Simulation summary

According to DFT-r2SCAN, La2Pt3Ga4Al in P-4m2 has a N(E_F) with SOC of 0.56 per eV per atom. According to DFT-r2SCAN, Ta2GeB in P63/mmc has a N(E_F) with SOC of 0.42 per eV per atom. According to DFT-r2SCAN, La4RuPt in C2/c has a N(E_F) with SOC of 0.93 per eV per atom and a cohesive energy with SOC of 5.01 eV per atom. According to DFT-r2SCAN, CaIr3Sn2 in P6/mmm has a N(E_F) with SOC of 0.45 per eV per atom. According to DFT-r2SCAN, Pd8B2Sb in C2/m has a N(E_F) with SOC of 0.36 per eV per atom. According to DFT-r2SCAN, TaNb6Ga in Pm-3 has a N(E_F) with SOC of 0.76 per eV per atom. According to DFT-r2SCAN, Ni8Pt3Ga in Cm has a N(E_F) with SOC of 0.86 per eV per atom. At the DFT-r2SCAN level, ZnCrSnSe4 in Imma shows a N(E_F) with SOC of 0.36 per eV per atom. At the DFT-r2SCAN level, Cu5Au2 in C2/m shows a N(E_F) with SOC of 0.28 per eV per atom. At the DFT-r2SCAN level, Pt2ZnIn2 in P-3m1 shows a N(E_F) with SOC of 0.29 per eV per atom. At the DFT-r2SCAN level, Mg2Ir2Si3 in C2/m shows a N(E_F) with SOC of 0.24 per eV per atom and a cohesive energy with SOC of 4.88 eV per atom. At the DFT-r2SCAN level, Ir2Zn5 in C2/c shows a N(E_F) with SOC of 0.21 per eV per atom and a cohesive energy with SOC of 3.10 eV per atom. At the DFT-r2SCAN level, ScAuZn2 in Fm-3m shows a N(E_F) with SOC of 0.27 per eV per atom. At the DFT-r2SCAN level, Ni3Bi2S2 in R-3m shows a N(E_F) with SOC of 0.48 per eV per atom. According to r2SCAN+rVV10, Sr3La2YTe6 in C2/m has a N(E_F) with SOC of 0.45 per eV per atom. At the DFT-r2SCAN level, Zr6MnIr5 in Cmmm shows a N(E_F) with SOC of 0.76 per eV per atom and a cohesive energy with SOC of 6.46 eV per atom. According to r2SCAN+rVV10, InSn2Te3 in Immm has a N(E_F) with SOC of 0.38 per eV per atom. According to DFT-r2SCAN, Sc8Al2Sn in C2/m has a N(E_F) with SOC of 0.61 per eV per atom. According to DFT-r2SCAN, NiZnSb in F-43m has a N(E_F) with SOC of 0.37 per eV per atom. At the DFT-r2SCAN level, La4Ir3Ga in Pmm2 shows a N(E_F) with SOC of 0.53 per eV per atom. According to DFT-r2SCAN, HfNb2Mn in Immm has a N(E_F) with SOC of 0.70 per eV per atom and a cohesive energy with SOC of 5.45 eV per atom. At the DFT-r2SCAN level, Hf6FeTe2 in P-62m shows a N(E_F) with SOC of 0.51 per eV per atom. According to DFT-r2SCAN, Hf5MoZn4 in P4/mmm has a N(E_F) with SOC of 0.44 per eV per atom. According to r2SCAN+rVV10, Mg5Al2Sb6 in Pbam has a N(E_F) with SOC of 0.08 per eV per atom.